orthorhombic BaO4IBr [Aea2, #41] | r2SCAN+D3(BJ)-ATM (remark: doubtful: the cell and its end members may not have kept one structure) | energy of mixing ΔE_mix (reference states: BaO4Br2 and BaO4I2, both in space group Ccce): 0.585 meV atom⁻¹